Simulation summary

r2SCAN-L predicts that HfGe2 (P6222) (keeping the TaGe2 lattice) has an electronic DOS in a window of about ±0.2 eV centered on the Fermi energy of 0.347 states/eV per atom. PET-OMAD-S (machine-learned potential) gives Pt3SiGe4 (R3m) a stiffness matrix element C11 of 110.3 GPa, a stiffness matrix element C12 of 133.5 GPa, a stiffness matrix element C13 of 78.73 GPa, a stiffness matrix element C33 of 92.97 GPa and a stiffness matrix element C44 of 11.74 GPa. DFT (PBEsol) predicts that CsInBr2 (C2/c) has a minimum optical phonon frequency ω_min at the Γ point (imaginary modes negative) of 23.89 1/cm, an average high-frequency dielectric constant of 3.857 and a n∞ (orientational average) of 1.964. DFT (r2SCAN) gives Sc3Ru3Ge2Si (P-62m) an electron-phonon resistivity at 300 K of 83.3 micro-ohm cm. DFT-LDA gives Rb2NaAgTiSe4 (C222) an E_f of -1.05 eV per atom. PET-OMat-S (machine-learned potential) gives AlInWO6 (P312) (+1% (10-10) biaxial strain) a strain-induced change in total energy of 2.448 meV atom⁻¹ and a ⟨σ∥⟩ (tension positive) of 3.589 GPa. DFT (r2SCAN) predicts that Au2Hg2Sc2TeS5 (P1) has an E_f of -0.83 eV per atom. rev-vdW-DF2 predicts that Nb3IrPt2 (P4/mmm) has an E_f of -0.61 eV per atom. Experiment gives AgNbO3 (phase not stated) a density of 6.8 g/cm³ (theoretical (X-ray) density). hybrid DFT (HSE06) predicts that AgNbO3 (P4mm) has a ρ_calc of 6.621 g/cm3, a mean nearest-neighbour distance of 2.056 angstrom, an a-axis length of 3.922 angstrom, a length of lattice vector c of 4.057 angstrom and an average distance from the Ag site to its 8 nearest neighbors of 2.728 angstrom. DFT (PBEsol) predicts that K2Li2SnTe4 (Fmm2) (+3.6% (001) biaxial strain) (remark: doubtful) has a static dielectric constant ε0 of 11.8. optPBE-vdW predicts that LuH2Cl (R-3m) has a bulk modulus B of 41 GPa. AM05 gives Pb3Zr2SnO9 (P3m1) (keeping the Pb3Zr2TiO9 lattice) a calculated bandgap energy of 3.02 eV. DFT (PBEsol) predicts that Ge3Si (P-4m2) (+3% strain along the [001] axis, no transverse cell relaxation) has a strain-induced change in total energy of 7.635 meV atom⁻¹ and an axial stress under uniaxial loading (tensile positive) of 3.670 GPa. SevenNet-l3i5 (machine-learned potential) predicts that Ta2ZrGe6 (C222) has an E_f of -0.34 eV per atom. PET-OMAD-S+D3(BJ) (machine-learned potential) gives HfTa2O7 (Pa-3) an isotropic shear modulus μ (Hill approximation) of 24.64 GPa, an isotropic Young's modulus in the Voigt–Reuss–Hill (VRH) scheme of 62.44 GPa, a stiffness matrix element C11 of 90.59 GPa, a stiffness matrix element C12 of 21.75 GPa, a stiffness matrix element C44 of 19.65 GPa and a Poisson's ratio (Voigt–Reuss–Hill average) of 0.267. hybrid DFT (HSE06) predicts that PtAlGe (F-43m) (keeping the PtAlSn lattice) has a minimum optical phonon frequency ω_min at the Γ point (imaginary modes negative) of 124.2 1/cm. DFT (PBEsol) gives Pd2CuAl3 (P-3m1) an electronic DOS in a window of about ±0.2 eV centered on the Fermi energy of 0.214 states/eV per atom. r2SCAN+SOC predicts that NbWSi (Fmmm) has an E_f of -0.38 eV per atom. r2SCAN+SOC gives PtTe5 (P2/m) (applied [010]–[100] shear of +3.38%) an electronic DOS in a window of about ±0.2 eV centered on the Fermi energy of 0.235 states/eV per atom, a strain-induced change in total energy of 3.535 meV atom⁻¹ and a shear stress of 1.101 GPa. DFT-LDA predicts that Zr3Sn (P63/mmc) has an E_f of -0.44 eV per atom. In the lab, unstrained TiO2 (brookite, Pbca) shows a band gap of 3.0 eV. M05-2X predicts that brookite TiO2 (Pbca) (+0.8% [001] uniaxial strain) has a calculated bandgap energy of 7.36 eV. DFT (r2SCAN) gives hexagonal Ni3Sn (+1.2% [1-100] uniaxial strain) (remark: without LO-TO splitting) an ω_max(Γ) of 271 1/cm. DFT (r2SCAN) gives cubic ReO3 (Pm-3m) an electron-phonon coupling strength λ of 0.232 and a mean free path of electrons at room temperature of 22.93 nm. DFT (PBEsol) predicts that VPt (P4/mmm) ((001)-plane biaxial strain: +2%, cell clamped out of plane) (remark: without LO-TO splitting) has an ω_max(Γ) of 207 1/cm. hybrid DFT (HSE06) gives CsCdAs (C2/m) (keeping the CsZnAs lattice) a calculated Eg^dir of 0.915 eV. BEEF-vdW gives MgTl2S4 (R-3m) a minimum optical phonon frequency ω_min at the Γ point (imaginary modes negative) of 19.87 1/cm. AM05 predicts that TaNb2MoP4 (Pmm2) has a volume per atom of 15.1 Å³ per atom. SevenNet-0 (machine-learned potential) gives Rb2Ca2SbBi (P4mm) (+1.5% [100] uniaxial strain) a volume per atom of 43.6 Å³ per atom. optB86b-vdW gives Mo6RuAg (Pm-3) (remark: doubtful: it includes the strain energy of another functional's geometry) an E_f of 0.23 eV per atom. hybrid DFT (HSE06) predicts that Heusler TiFe2Sn (Fm-3m) (+5.4% shear strain between [001] and [110]) has a mean nearest-neighbour distance of 2.510 angstrom, a shortest Fe–X distance (X in the first shell) of 2.503 angstrom and a longest Fe–neighbour distance in the first coordination sphere of 2.663 angstrom. DFT-LDA gives Cu2CdGeSe3Te (Cm) (+1% uniaxial strain along [010], other dimensions held) a strain-induced change in total energy of 0.776 meV atom⁻¹ and an axial stress under uniaxial loading (tensile positive) of 1.033 GPa. DFT (r2SCAN) predicts that BaSrPt (I4mm) has a volume per atom of 36.5 Å³ per atom.